Calculations on SrMgNi(PO4)2 (P-1) with r²SCAN+U (remark: without LO-TO splitting) yield a highest zone-center phonon of 1155 cm⁻¹.